r²SCAN+rVV10 on rescaled PBEsol geometries run on W (Im-3m, #229), atomic nitrogen adsorbed on the (110) surface, unreconstructed vicinal (5 4 -1) surface, steps along [1-11], terrace width 11.6 Å, one N per 8.2 Å of step length, N at a step site, bound to 2 step-edge and 1 terrace W atoms (remark: not checked against measurements) finished: E − E(most stable terrace site) = 0.09 eV
rev-vdW-DF2 run on reaction Si2Cl6* → 2 SiCl3* on Ni-terminated δ-Ni2Si(100) (axes b < a < c) precovered with 1.9 PF3 per nm², A = 1.05 nm² (remark: this method missed its lab check on clean surfaces' barriers; close to its periodic image, so may depend on the cell's size; any barrier to entering the layer is left out; only an estimate, as no saddle converged) finished: transition-state energy referenced to the vapor-phase reactant = -0.59 eV
harmonic transition-state theory on r²SCAN+rVV10//rev-vdW-DF2 run on HCOOH* dissociation to HCO* + OH* on Mo(321) with 1.8 acac/nm² preadsorbed, 1.67 nm² cell, acac: acetylacetonate (remark: the same calculation in rev-vdW-DF2 missed its lab check on clean surfaces' barriers; the layer has a lower arrangement that the search missed) finished: 200 °C forward rate constant, log10(k/s⁻¹) = 9.9, 300 °C forward rate constant, log10(k/s⁻¹) = 10.4, 400 °C forward rate constant, log10(k/s⁻¹) = 10.8, common logarithm of the rate constant of the back reaction in s⁻¹ per site, at 300 °C and unit coverages = -7.5
optB88-vdW//rev-vdW-DF2 run on the reaction Hf(HI)NI2* → HfNI2* + HI* on Hf/N-terminated HfN(100) (remark: the same calculation in rev-vdW-DF2 missed its lab check; freeing the products takes more than this barrier; a reactant or product has no intact minimum) finished: activation energy from the adsorbed reactant = 0.16 eV
HSE06 ΔSCF on r²SCAN+rVV10 geometries run on amorphous Al2O3 with 7.2 OH per nm², C atom (in a molecule with no bond to the surface; bonded to 3 H and C) of intact adsorbed Pt(MeCp)Me3, coverage 0.90 per nm² (remark: not checked against measurements; one small patch, and a learned potential made the glass; the surface is metastable, as it has a lower form) finished: core-level C 1s binding-energy shift (relative to C bonded to 3 H and C in gaseous Pt(MeCp)Me3) = -1.18 eV
PBEsol ΔSCF on r²SCAN+rVV10 geometries run on bare (0001) β-Si3N4, surface N atom (bonded to 2 Si, and to Si of the adsorbate; 0.2 Å below the adsorbate-free surface's top heavy atom) beside reacted SiHMe3 (split into C2H7Si (on N and Si) and CH3 (on Si)), at a coverage of 0.67/nm² (remark: its lab check passed, but had no case like this; the surface is metastable, as it has a lower form; other products may be lower) finished: N 1s binding energy (referenced to the vacuum level of the adsorbate-free surface, calibrated to one measured line) = 403.55 eV, nitrogen 1s core-electron binding energy shift (ΔCEBE) from the same level in the substrate = 0.74 eV
LAK on r²SCAN geometries run on a-In-Ga-O (cation ratio In:Ga = 1:5), Ga atom (neighbours O at 1.86, 1.91, 2.02 and 2.07 Å; nearest metal Ga at 2.82 Å; 1.81 Å from the defect) with the most spin in its sphere at an O vacancy with one H 3.3 Å away (charge 0; as H on metal; the missing O was bonded to 3 Ga; the metals nearest to the vacant site are Ga at 1.4 Å, Ga at 1.8 Å, Ga at 2.2 Å, Ga at 3.2 Å and Ga at 3.6 Å) (remark: not checked against measurements; a learned potential made the glass; the isotropic part lacks core polarization; this form is never the stable one in HSE06) finished: ⁶⁹Ga isotropic hyperfine coupling constant = 1809 MHz, principal ⁶⁹Ga hyperfine coupling constant of smallest magnitude = 1743 MHz, ⁶⁹Ga hyperfine principal value (intermediate in magnitude) = 1744 MHz, largest-magnitude ⁶⁹Ga A-tensor principal component = 1941 MHz
HSE06 run on substitutional W on an Zn site with added H near the amorphous Al2O3/amorphous InGaZn4O7 interface, distance from interface 1 into the amorphous InGaZn4O7: 6.9 Å (remark: one site in one model) finished: net spin polarization N↑ − N↓ in charge state +4 = 1 μ_B, largest local magnetic moment by Hirshfeld analysis, on W, charge state +4 = 0.74 μ_B
PBEsol on r²SCAN+rVV10 geometries run on shorted ZrO2-based FeCAP (Pca21 phase, (001) orientation) with NiSi2(001) electrodes terminated by nickel, 8 cation layers, fluorite (C1) NiSi2 pseudomorphic to the film, single ferroelectric domain, abrupt junctions, P relative to centrosymmetric cubic fluorite (remark: the same calculation in HSE06 missed its lab check; the electrode is strained by up to 5.8%) finished: n-type Schottky barrier with polarisation pointing towards the interface = 2.48 eV, p-type SBH (polarization into the interface) = 1.34 eV
r²SCAN+rVV10 run on uncovered TiN(100) surface, reaction MgCp2 → Mg(C5H5)* + C5H5* (dissociative adsorption), surface supercell of 1.16 nm² (remark: a structure isn't fully relaxed; the saddle covers only a later part of the step; the saddle may be that of another motion) finished: zero point energy correction to the activation barrier from the path's start = -0.02 eV, zero-point energy correction to the transition-state energy relative to the separated reactants = -0.05 eV
PBEsol run on clean Co(0001) surface, band of the S-C stretch of CH2 bonded to C and S (one mode per cell) at the reacting site after the step EtSH → SEt* + H* (EtSH dissociates at a bond to H), simulation cell of 0.8 nm² (remark: not checked against measurements; the product may have lower forms) finished: infrared intensity per cell for polarization perpendicular to the surface = 0.6 km/mol
r²SCAN+rVV10 run on cluster of 2 Bi atoms on the clean rutile TiO2(110) surface, most stable flat-lying geometry (remark: depends on the slab's thickness) finished: minimum Bi–Bi distance within the cluster = 2.77 angstrom, min. distance to a surface oxygen atom = 2.22 angstrom, total Bader charge of the cluster = 0.42 e, Σm_Hirshfeld over the cluster atoms (spin only) = 0.0 μ_B, adhesion energy relative to the free cluster frozen in its supported geometry (positive = bound) = 1.14 eV
HSE06 run on HfZrO4 (Pc, #7), pair made of silicon replacing hafnium and tantalum replacing hafnium, polar orthorhombic phase, Hf and Zr in alternate (001) planes, charge 0, spin 1/2, about C1 symmetry, nucleus: Hf with 7 O at 2.03 to 2.29 Å, 3.74 Å from the atom with the most spin (remark: hardly checked against measurements for such a metal; this charge is never the stable one; the isotropic part lacks core polarization) finished: smallest-magnitude principal value of the ¹⁷⁷Hf hyperfine tensor = 1.38 MHz, intermediate-magnitude principal value of the ¹⁷⁷Hf hyperfine tensor = 1.61 MHz, largest-magnitude principal value of the ¹⁷⁷Hf hyperfine tensor = 2.65 MHz
RPBE on rescaled r²SCAN geometries run on Pt2Al3 (P-3m1, #164), freestanding 0.97-nm-diameter nanowire oriented along the [0001] direction, periodic Al14Pt10 cell of 24 atoms, current parallel to the wire, at 300 K (remark: not checked against measurements) finished: ballistic conductance G_b with E_F shifted by -0.2 eV = 5.53 G₀, ballistic conductance G_b with E_F shifted by -0.1 eV = 5.87 G₀, ballistic conductance G_b with E_F shifted by +0.1 eV = 4.35 G₀, ballistic conductance G_b with E_F shifted by +0.2 eV = 4.97 G₀
r2SCAN run on low-density a-InGaZnO4 (ρ = 5.53 g/cm³), H atom (neighbours Ga at 1.60 Å (which has 3 O), Zn at 1.87 Å (4 O), In at 2.44 Å (4 O); nearest O at 2.63 and 2.65 Å) at an O vacancy holding one H (charge 0; as H on metal; the missing O was bonded to 1 In, 1 Ga and 1 Zn; nearest metals Ga at 1.7 Å, Zn at 2.2 Å, In at 2.3 Å, Ga at 2.8 Å and Ga at 3.3 Å) (remark: not checked against measurements; a learned potential made the glass; it may ionize in a larger cell; this form is never the stable one in HSE06) finished: ¹H isotropic hyperfine coupling constant = 22.1 MHz, smallest-magnitude principal value of the ¹H hyperfine tensor = 16.1 MHz, principal value of A(¹H) with the second-largest magnitude = 16.3 MHz, principal value of A(¹H) with the largest magnitude = 33.9 MHz
r2SCAN run on amorphous In-Zn oxide (In:Zn = 1:2), Zn atom (bonded to 4 O; 2.81 Å from the defect) at interstitial H (charge -1; as H on metal; nearest metals Zn at 1.6 Å, Zn at 1.7 Å, In at 2.8 Å, Zn at 2.8 Å and Zn at 3.3 Å) (remark: not checked against measurements; a learned potential made the glass; usually not the lowest form at this charge; without the cell's charged background, about 0.2 eV higher per unit of positive charge; with the core hole its sign may differ) finished: initial-state chemical shift of the Zn 1s binding energy from its mean in the defect-free film = 0.06 eV, initial-state zinc 1s core-electron binding energy minus that of the same atom without the defect = -0.01 eV